First-principles data

1. AlPd6La2 (R-3m): vdW-DF-C09 density of states within about 0.2 eV of the Fermi energy 0.335 states/eV per atom